Calculated properties

WC run on SrAg2Zn(11-20) slab [R-3m, No. 166], t_film = 9.1 Å finished: calculated band gap Eg = 0.00 eV
rVV10 run on Sn4SSe7 [Cm], sheet, 1 layer finished: calculated band gap Eg = 0.64 eV